BaCa3Se4 (P63/mmc) was studied in r2SCAN+rVV10, where its mean phonon frequency (Ba) equals 96 cm-1, its mean phonon frequency (Ca) equals 173 cm-1 and its mean phonon frequency (Se) equals 125 cm-1.